At the r²SCAN+rVV10 level, Ge(110) whose top Ge atoms each carry one H, after 1.5 O per nm² have adsorbed (lateral cell area of 1.36 nm²) (remark: from a provisional projection) shows a mean Ge–O ICOHP for added O bonded to 1 Ge and 1 H of -6.92 eV, an ICOBI O–Ge bond order averaged over added O with 1 Ge and 1 H neighbors of 0.80, a mean ICOHP(O–H) for added O with 1 Ge and 1 H neighbours of -9.30 eV and a mean O–H BO from ICOBI for added O bound to 1 Ge and 1 H of 0.79.